* Ruddlesden-Popper Ca₄Ti₃O₁₀(100), top layer 3 O, then 2 O, from the bulk band edges: DFT-HSE06 electron affinity (EA) 3.12 eV
* triclinic RbNbO₃(010), top layer half a layer of Rb, then O, from the bulk band edges: DFT-r2SCAN electron affinity (EA) -0.07 eV
* Sr5(AsO4)3F (space group P63/m), (10-11) surface, ending in half a plane of O over Sr, O, half a plane of O and SrAsO, from the bulk band edges: DFT-HSE06 electron affinity (EA) 1.00 eV
* yavapaiite-type BaGe(PO₄)₂(112̄), top layer O, then O and 2 O, from the bulk band edges: DFT-HSE06 electron affinity (EA) 2.39 eV